{"formula": "B1 lutetium monosulfide", "case": "monocrystalline with (001) top facet, current flow along [110], zero surface specularity", "xc": "r2SCAN + a Boltzmann size-effect model", "remark": "not checked against measurements; its bulk resistivity comes from a calculation that missed its lab check; the phonons aren't converged", "square-wire resistivity at 295 K (5 nm wide) [μΩ cm]": 44.7, "square-wire resistivity at 295 K (10 nm wide) [μΩ cm]": 34.8, "square-wire resistivity at 295 K (20 nm wide) [μΩ cm]": 30.2}
{"formula": "amorphous Al2O3 with 7.2 OH/nm²", "case": "reaction O-H* + Ru(cymene)(chd) → O-Ru(cymene)(chd·H)* (Ru(cymene)(chd) = (1,3-cyclohexadiene)(p-cymene)ruthenium), in-plane cell area 1.11 nm², pressure of the gas 10 Pa", "xc": "transition-state theory on r2SCAN+rVV10", "remark": "this method missed its lab check on sticking probabilities; a lower path may exist; crowded by its periodic images; includes a surface proton's move; one patch of a glass that a learned potential made; the saddle may be that of another motion; the slab has a lower form", "Arrhenius activation energy of the reaction from the adsorbed state (250 °C) [eV]": 1.03, "log10 of the prefactor of the reaction from the adsorbed state in s⁻¹ (250 °C)": 11.5, "log10 of the rate constant of the reaction from the adsorbed state in s⁻¹ (250 °C)": 1.6, "log10 of the forward rate per site in s⁻¹, ignoring the reverse reaction (250 °C)": -1.6}
{"formula": "one Bi adatom on free-standing monolayer h-BN with a tetravacancy (one N and its three neighbours removed) whose 6 rim atoms each hold one H", "xc": "HSE06+rVV10 on r2SCAN+rVV10 geometries", "remark": "the same calculation in r2SCAN+rVV10 missed its lab check", "binding energy (at its deepest site, against the free atom, positive if bound) [eV]": 0.24, "energy relative to the free atom (at the transition state for passing through) [eV]": 2.42, "energy relative to an adatom on the pristine sheet (at its deepest site) [eV]": -0.06, "energy relative to an adatom on the pristine sheet (at the transition state for passing through) [eV]": 2.60}
{"formula": "H at an interstitial site in amorphous In-Ga-Zn oxide (In:Ga:Zn = 5:1:3 at. ratio)", "xc": "HISS", "remark": "a learned potential made the glass; not checked against measurements; some of its traps are shallow in r2SCAN, and may ionise in a larger cell", "standard deviation over samples of the transition level (+1/-1, between each charge's most stable site) [eV]": 0.15}
{"formula": "WF + F⁻ channel of DEA to gaseous WF2", "xc": "r2SCAN-D4//ωB97X-D3(BJ)", "remark": "not checked against measurements; a ground state's spin is unsure", "thermochemical threshold energy at 0 K [eV]": 2.74}
{"formula": "4H-silicon carbide", "case": "substitutional In on the C site, polytype 4H, h site of the C sublattice, defect charge -1", "xc": "HSE06 hybrid DFT", "remark": "from a small supercell, whose images affect the defect strongly", "on-site force constant of In (softest direction) [eV/Å²]": 24.3, "on-site force constant of In (intermediate direction) [eV/Å²]": 25.9, "on-site force constant of In (stiffest direction) [eV/Å²]": 25.9}
{"formula": "gaseous FeCp(OH)⁺", "case": "cation of: (cyclopentadienyl)(hydroxo)iron", "xc": "ωB97M-V//ωB97X-D3(BJ)", "remark": "a ground state's spin is unsure; spin-contaminated", "ground-state spin multiplicity": 4}
{"formula": "reaction Al(CH3CH(CH2)CH3)3I* → Al(CH3CH(CH2)CH3)2I* + CH3CH(CH2)CH3* on Al-terminated γ-TiAl(110)", "xc": "optB88-vdW//rev-vdW-DF2", "remark": "the same calculation in rev-vdW-DF2 missed its lab check", "activation barrier from the adsorbed reactant [eV]": 0.41}
{"formula": "SiCl2 on α-quartz SiO2(0001) with 9.7 geminal silanols per nm²", "case": "adsorbed without dissociation, 0.70/nm²", "xc": "r2SCAN+rVV10", "remark": "this method missed its lab check", "adsorption energy (negative if bound) [eV]": -0.83}
{"formula": "amorphous indium-zinc oxide (1:2 In:Zn)", "case": "In atom (bonded to 4 O; to 6 O without the defect; 2.49 Å from the defect) at an O vacancy holding one H (charge +1; as H on metal; the missing O was bonded to 4 In; nearest metals In at 1.9 Å, In at 2.2 Å, In at 2.5 Å, Zn at 2.9 Å and In at 2.9 Å)", "xc": "r2SCAN meta-GGA", "remark": "not checked against measurements; a learned potential made the glass; without the cell's charged background, about 0.2 eV higher per unit of positive charge; with the core hole its sign may differ", "initial-state In 1s binding-energy shift (relative to its element's mean in the defect-free film) [eV]": 0.39, "initial-state In 1s binding-energy shift (relative to the same atom without the defect) [eV]": 0.35}
{"formula": "Si(CH3)(N(C(CH3)(NCH3))(CH3)) in the adsorbed state on the (111) face of Ir", "xc": "optB88-vdW//rev-vdW-DF2", "remark": "the same calculation in rev-vdW-DF2 missed its lab check", "formation energy (against CH4(g), NH3(g), SiH4(g) and H2(g)) [eV]": 0.95}
{"formula": "a 5-layer stack of MoS2 in AbA BaB AbA BaB AbA stacking", "case": "sites lettered from the bottom, anions in capitals", "xc": "rev-vdW-DF2", "remark": "not checked against measurements", "mean electrostatic potential at layer 2's atoms minus layer 1's (from the bottom) [mV]": 8.6, "mean electrostatic potential at layer 3's atoms minus layer 2's (from the bottom) [mV]": 0.1, "mean electrostatic potential at layer 4's atoms minus layer 3's (from the bottom) [mV]": -0.1, "mean electrostatic potential at layer 5's atoms minus layer 4's (from the bottom) [mV]": -8.6}